DFT results

[PW6B95-D3(BJ)//ωB97X-D3(BJ)] gas-phase reaction Ru(C2H5)Cp(CO)2 + SiH(NH2)3 → RuHCp(CO)2 + Si(NH2)3(CH2CH3), second reactant: a molecular model of a hydride on nitride; surface modeled: silicon nitride (remark: not checked against measurements): 298 K reaction enthalpy = -65.4 kJ mol⁻¹
[r²SCAN+rVV10] α-cristobalite SiO2(101) with a single-silanol density of 4.9 nm⁻², band of the antisymmetric C-H stretch of CH2 bonded to C and Si (mixed with the antisymmetric C-H stretch of CH2 bonded to two C; one mode per cell) at the reacting site after the step O-H* + Si(nPr)Cl3 → O-Si(nPr)Cl2* + HCl, computational cell 1.6 nm² in area (remark: such values missed their lab check in r2SCAN+rVV10; the product may have lower forms): harmonic frequency = 3038 cm-1, ν_anh (Morse estimate) = 2909 cm-1, harmonic band position after H → D exchange = 2250 cm-1
[a collision-limit estimate on ωB97M-V//PBE0-D3(BJ)] gas-phase reaction Co(dmamp)2 → Co(dmamp) + dmamp, dmamp: 1-dimethylamino-2-methyl-2-propoxo (remark: not checked against measurements): log₁₀ of the upper-bound high-pressure-limit rate coefficient in s⁻¹ at 200 °C = -29.9, log₁₀ of the upper-bound high-pressure-limit rate coefficient in s⁻¹ at 300 °C = -20.7, log₁₀ of the upper-bound high-pressure-limit rate coefficient in s⁻¹ at 400 °C = -14.2
[B2GP-PLYP-D3(BJ)//ωB97X-D3(BJ)] gaseous CoH(CO)4, name: tetracarbonylhydridocobalt (remark: not checked against measurements; spin-contaminated): vertical detachment energy of the isomerized anion = 2.29 eV